Computed values

1. In2AlAs3 [No. 119], (100) surface plane, film thickness 8.4 Å: optB88-vdW conduction band minimum below the vacuum level 3.93 eV